gaseous BiF4⁺ (singlet, cation of: bismuth tetrafluoride) was studied in ωB97X-D3(BJ), where its zero-point energy equals 0.215 eV, its lowest harmonic wavenumber equals 127 cm-1 and its highest harmonic wavenumber equals 692 cm-1.
gaseous P(OEt)3⁺ (doublet, cation of: triethoxyphosphine) was studied in ωB97X-D3(BJ), where its zero-point energy equals 5.886 eV.
Within ωB97X-D3(BJ), gaseous CuCl(CO) (name: carbonylchlorocopper) is found to have a zero-point energy of 0.247 eV, a lowest harmonic wavenumber of 75 cm-1 and a highest harmonic wavenumber of 2269 cm-1.
gaseous Rh(O)H2⁺ (triplet, rearranged, cation of: dihydridooxorhodium) was studied in ωB97X-D3(BJ), where its zero-point energy equals 0.469 eV.
gaseous Ni(MeCp)(OH) (name: hydroxo(methylcyclopentadienyl)nickel) was studied in ωB97X-D3(BJ), where its zero-point energy equals 3.401 eV.
gaseous SiH2(C2H4)⁻ (doublet, rearranged, anion of: (ethylene)dihydridosilicon) was studied in ωB97X-D3(BJ) (remark: the ion is at best metastable), where its zero-point energy equals 1.779 eV.
gaseous ZrCl(OMe) (name: chloro(methoxo)zirconium) was studied in ωB97X-D3(BJ) (remark: a ground state's spin is unsure), where its zero-point energy equals 1.158 eV, its lowest harmonic wavenumber equals 50 cm-1 and its highest harmonic wavenumber equals 3116 cm-1.
Within ωB97X-D3(BJ), gaseous MoCpMe⁻ (doublet, anion of: (cyclopentadienyl)(methyl)molybdenum) is found to have a zero-point energy of 3.275 eV.
Within ωB97X-D3(BJ), gaseous C2H3⁻ (singlet, anion of: vinyl radical) is found to have a zero-point energy of 0.981 eV, a lowest harmonic wavenumber of 878 cm-1 and a highest harmonic wavenumber of 3005 cm-1.
Within ωB97X-D3(BJ), gaseous GaH2Br⁻ (doublet, anion of: bromodihydridogallium) is found to have a zero-point energy of 0.341 eV.
Within ωB97X-D3(BJ), gaseous BEt2 (name: diethylboron) is found to have a zero-point energy of 3.599 eV.
Within ωB97X-D3(BJ), gaseous CHF2CHF⁺ (singlet, cation of: 1,2,2-trifluoroethyl radical) is found to have a zero-point energy of 1.107 eV, a lowest harmonic wavenumber of 63 cm-1 and a highest harmonic wavenumber of 3126 cm-1.